We ran r²SCAN+rVV10 on HNMe2 adsorbed on diamond(100)-(2×1), with one H on each dimer atom (non-dissociative adsorption, θ = 0.99 nm⁻²) and found that its net QTAIM charge of the adsorbate is -0.01 e and its vacuum level shift ΔE$_{vac}$ due to adsorption is 0.26 eV.
We ran rev-vdW-DF2 on the Mo$_2$N(001) slab (β phase, Mo/N termination) with Mo(HCl)NCl adsorbed and found that its net atoms-in-molecules (AIM) charge of the adsorbate is -0.77 e, its ΔΦ (after minus before adsorption) at one adsorbate per 1.08 nm² is -0.16 eV and its highest harmonic vibrational frequency of the adsorbate is 2779 cm⁻¹.
When Ti(N(CH3)2)2 adsorbed on Si/Ti-terminated C54-TiSi2(131) (axes a < b < c) is calculated with rev-vdW-DF2, the net atoms-in-molecules (AIM) charge of the adsorbate is 0.20 e, the ΔΦ (after minus before adsorption) at one adsorbate per 1.11 nm² is -1.10 eV and the highest harmonic vibrational frequency of the adsorbate is 3001 cm⁻¹.
When Ta(cyclo[CCHCHCHCH]) adsorbed on Si-terminated TaSi2(10-12) is calculated with rev-vdW-DF2, the net atoms-in-molecules (AIM) charge of the adsorbate is -0.04 e, the ΔΦ (after minus before adsorption) at one adsorbate per 1.53 nm² is -0.53 eV and the highest harmonic vibrational frequency of the adsorbate is 3146 cm⁻¹.
When MeSO3H adsorbed on Si0.5Ge0.5(100)-(2×1), with one H on each dimer atom (non-dissociative adsorption, θ = 0.82 nm⁻²) is calculated with r²SCAN+rVV10 (remark: one random arrangement of the alloy), the net QTAIM charge of the adsorbate is -0.06 e and the vacuum level shift ΔE$_{vac}$ due to adsorption is -0.25 eV.
We ran rev-vdW-DF2 on Co(CH$_2$CHCH$_2$) on the mixed cobalt/silicon-terminated CoSi (100) surface and found that its net atoms-in-molecules (AIM) charge of the adsorbate is -0.34 e, its ΔΦ (after minus before adsorption) at one adsorbate per 1.17 nm² is -0.34 eV and its highest harmonic vibrational frequency of the adsorbate is 3102 cm⁻¹.
When HF adsorbed on fluorinated anatase TiO2(001), with 4.7 terminal F per nm² (non-dissociative adsorption, θ = 0.78 nm⁻²) is calculated with r²SCAN+rVV10 (remark: the real surface's reconstruction is left out), the net QTAIM charge of the adsorbate is 0.02 e and the vacuum level shift ΔE$_{vac}$ due to adsorption is -0.29 eV.
When (110)-oriented IrAl with Al(CH$_3$CH(CH$_2$)CH$_3$)3Cl adsorbed on its Al/Ir-terminated surface is calculated with rev-vdW-DF2 (remark: a bond is so stretched that an adsorbate may be little more than its pieces), the net atoms-in-molecules (AIM) charge of the adsorbate is -0.29 e, the ΔΦ (after minus before adsorption) at one adsorbate per 1.79 nm² is -0.55 eV and the highest harmonic vibrational frequency of the adsorbate is 3012 cm⁻¹.
We ran rev-vdW-DF2 on CH3CH(CH)NCH adsorbed on Al/Co-terminated CoAl(110) and found that its net atoms-in-molecules (AIM) charge of the adsorbate is -1.63 e, its ΔΦ (after minus before adsorption) at one adsorbate per 0.91 nm² is -0.74 eV and its highest harmonic vibrational frequency of the adsorbate is 3021 cm⁻¹.
When AlCl3I adspecies on the Al termination of Al3Ta(110) is calculated with rev-vdW-DF2 (remark: some starts fell apart, so it may be short-lived), the net atoms-in-molecules (AIM) charge of the adsorbate is -0.88 e, the ΔΦ (after minus before adsorption) at one adsorbate per 1.4 nm² is 0.75 eV and the highest harmonic vibrational frequency of the adsorbate is 535 cm⁻¹.
We ran rev-vdW-DF2 on CHCHCCH* on Rh(211) and found that its net atoms-in-molecules (AIM) charge of the adsorbate is -0.61 e, its ΔΦ (after minus before adsorption) at one adsorbate per 1.07 nm² is -0.45 eV and its highest harmonic vibrational frequency of the adsorbate is 2986 cm⁻¹.
When cyclo-C(CH$_2$CH$_3$)CH$_2$CH$_2$CH$_2$CH$_2$ adsorbed on Ru(0001) is calculated with rev-vdW-DF2 (remark: some starts fell apart, so it may be short-lived), the net atoms-in-molecules (AIM) charge of the adsorbate is -0.18 e, the ΔΦ (after minus before adsorption) at one adsorbate per 1.02 nm² is -1.12 eV and the highest harmonic vibrational frequency of the adsorbate is 3021 cm⁻¹.
When BF$_3$ on an initially clean, non-crystalline InGaZnO$_4$ surface (non-dissociative adsorption, θ = 0.86 nm⁻²) is calculated with r²SCAN+rVV10 (remark: one small patch, and a learned potential made the glass), the net QTAIM charge of the adsorbate is -0.04 e and the vacuum level shift ΔE$_{vac}$ due to adsorption is 0.57 eV.
We ran r²SCAN+rVV10 on MeOH adsorbed on α-cristobalite SiO2(101) with 4.9 F per nm² (non-dissociative adsorption, θ = 0.61 nm⁻²) and found that its net QTAIM charge of the adsorbate is 0.01 e and its vacuum level shift ΔE$_{vac}$ due to adsorption is -0.34 eV.
When 2,2,6,6-tetramethyl-3,5-heptanedione (enol) adsorbed on Si(100)-(2×1), with one OH and one H on each dimer, and every OH on the same side of the row (non-dissociative adsorption, θ = 0.42 nm⁻²) is calculated with r²SCAN+rVV10, the net QTAIM charge of the adsorbate is 0.02 e and the vacuum level shift ΔE$_{vac}$ due to adsorption is -0.31 eV.
We ran r²SCAN+rVV10 on SnCl$_4$ adsorbate on TiN(111) capped with a saturated NH layer in place of the next N layer (non-dissociative adsorption, θ = 1.08 nm⁻²) (remark: an idealized termination; at best metastable, as a reacted form is lower in r2SCAN+rVV10) and found that its net QTAIM charge of the adsorbate is -1.45 e and its adsorbate-induced work function change is 3.60 eV.
When adsorbed cyclo[CCHCHCHCH] on the Ru/Si-terminated CsCl-type RuSi(110) surface is calculated with rev-vdW-DF2, the net atoms-in-molecules (AIM) charge of the adsorbate is -1.02 e, the ΔΦ (after minus before adsorption) at one adsorbate per 0.97 nm² is -0.33 eV and the highest harmonic vibrational frequency of the adsorbate is 3126 cm⁻¹.
We ran rev-vdW-DF2 on WBr* on Si-terminated t-WSi$_2$(112) and found that its net atoms-in-molecules (AIM) charge of the adsorbate is -0.05 e, its ΔΦ (after minus before adsorption) at one adsorbate per 1.24 nm² is 0.15 eV and its highest harmonic vibrational frequency of the adsorbate is 256 cm⁻¹.
We ran r²SCAN+rVV10 on SiH2(NHtBu)2 adsorbed on bare Cu(111) (coverage 0.67 per nm², intact) and found that its net QTAIM charge of the adsorbate is 0.00 e and its adsorbate-induced work function change is -1.15 eV.
We ran rev-vdW-DF2 on MoBr$_2$ on Mo(110) with 23.2 preadsorbed B atoms per nm² (slab cell with a surface area of 1.12 nm²) and found that its net atoms-in-molecules (AIM) charge of the adsorbate is 0.35 e, its change in work function due to adsorption is -0.15 eV and its highest harmonic vibrational frequency of the adsorbate is 336 cm⁻¹.
We ran r²SCAN+rVV10 on GaEt3 adsorbed on bare Ge(100), with buckled dimers (p(2×2)) (non-dissociative adsorption, θ = 0.78 nm⁻²) (remark: at best metastable, as a reacted form is lower in r2SCAN+rVV10) and found that its net QTAIM charge of the adsorbate is -0.07 e and its vacuum level shift ΔE$_{vac}$ due to adsorption is -0.12 eV.
When MeCpH adsorbed on hydroxylated α-Al2O3(0001), with 15.3 bridging OH per nm² (non-dissociative adsorption, θ = 0.73 nm⁻²) is calculated with r²SCAN+rVV10, the net QTAIM charge of the adsorbate is 0.03 e and the vacuum level shift ΔE$_{vac}$ due to adsorption is -0.01 eV.
We ran rev-vdW-DF2 on CHCCHCCH adsorbate on RuAl(100), Al-terminated and found that its net atoms-in-molecules (AIM) charge of the adsorbate is -3.79 e, its ΔΦ (after minus before adsorption) at one adsorbate per 1.07 nm² is 0.29 eV and its highest harmonic vibrational frequency of the adsorbate is 2984 cm⁻¹.
When SiI2N(C(CH3)(NCH3))(CH3) adsorbed on Ni/Si-terminated NiSi(010) (axes b < a < c) is calculated with rev-vdW-DF2, the net atoms-in-molecules (AIM) charge of the adsorbate is -1.45 e, the ΔΦ (after minus before adsorption) at one adsorbate per 1.16 nm² is -0.41 eV and the highest harmonic vibrational frequency of the adsorbate is 3037 cm⁻¹.